First-principles data

At the r2SCAN+rVV10+SOC level, Ge on N's site in free-standing monolayer h-BN (remark: such values missed their lab check) shows a charge-state transition level (+/0) referenced to the VBM of 0.23 eV, an ε(+1/0) − E_vac of -5.82 eV, a charge-state transition level (0/−) referenced to the VBM of 2.73 eV and an ε(0/-1) − E_vac of -3.31 eV.

At the LAK on r2SCAN geometries level, an O atom (bonded to 3 In and 1 Zn; 3.36 Å from the defect) at an O vacancy (charge +2; the missing O was bonded to 1 In and 2 Ga; nearest metals In at 2.1 Å, Ga at 2.6 Å, Ga at 2.7 Å, Ga at 2.8 Å and Zn at 3.0 Å) in amorphous form of InGaZnO4 (remark: such values missed their lab check; a learned potential made the glass; includes a lasting rearrangement of the glass) shows a ¹⁷O quadrupolar coupling constant C_Q of -2.57 MHz.

According to scalar-relativistic r2SCAN, an isolated neutral Ti–Ru atom pair (lowest-lying state found, classical elastic scattering, repulsive part of the interaction, Ti initially at rest, vs. Ru lab kinetic energy) (remark: not checked against measurements) has a nuclear stopping cross section per target atom at a projectile energy of 311 eV of 481 eV Å², a nuclear stopping cross section per target atom at a projectile energy of 933 eV of 952 eV Å², a nuclear stopping cross section per target atom at a projectile energy of 3111 eV of 1820 eV Å² and a nuclear stopping cross section per target atom at a projectile energy of 9334 eV of 2780 eV Å².

At the PBE0-D3(BJ)/SMD//B3LYP-D4 with no outer waters level, the aqueous conversion of [Co(OH)(H2O)5]⁺ (octahedral, quartet) to [Co(OH)(H2O)4]⁺ (trigonal bipyramidal, quartet) (water in the balanced reaction taken as liquid) (remark: not checked against measurements) shows a standard Gibbs free energy change at 25 °C of 0.6 kJ mol⁻¹.

At the CCSD(T)//PBE0-D3(BJ) level, the gas-phase reaction La(OEt)3 + NH3 → La(NH2)(OEt)2 + EtOH (remark: not checked against measurements) shows a ΔrH(298 K) of 86.7 kJ mol⁻¹.

According to a collision-limit estimate on ωB97M-V//PBE0-D3(BJ) with Lindemann falloff, the gas-phase reaction AlH2(hfac) → AlH2 + hfac (hfac: hexafluoroacetylacetonate) (remark: not checked against measurements) has a log10 of an upper bound on the rate constant in s⁻¹ at 300 °C, in 100 Pa of N2 of -32.6.

According to r2SCAN on r2SCAN+rVV10 geometries, one HCl molecule in B- and P-doped silica glass with B:P:Si = 3:2:14 (simulated as Si28B6P4O75) (energetically preferred site in one glass model, centered 2.9 Å from the nearest atom of the unperturbed network, closest approach H–O at 1.61 Å) (remark: not checked against measurements; the glass is a bond-switching model; for the intact gas, which may also react with the glass) has a solution energy E_sol (gas-phase reference, negative = bound) of -0.27 eV.

According to B2GP-PLYP-D3(BJ)//ωB97X-D3(BJ), gaseous GeF (name: fluorogermylidyne radical) (remark: not checked against measurements) has an IP_vert of 7.56 eV, an ionization energy (adiabatic) of 7.47 eV, a vertical first electron affinity of 0.83 eV, an EA_adiab of 0.92 eV and a vertical detachment energy of the anion of 1.00 eV.